{"formula": "Ge1 Hf3 Rh3 Si2", "sg": "P-6", "xc": "PET-MAD-S 1.6 (machine-learned potential)", "elastic Debye temperature [K]": 369.8}
{"formula": "Cd1 Mg1 O4 Zn2", "sg": "P3m1", "xc": "DFT-LDA", "elastic Debye temperature [K]": 352.0}
{"formula": "Li2NbBiO6", "sg": "R-3", "xc": "DFT (PBEsol)", "elastic Debye temperature [K]": 526.3}
{"formula": "Ta4CN", "sg": "P21/m", "xc": "PET-OMat-S (machine-learned potential)", "elastic Debye temperature [K]": 367.3}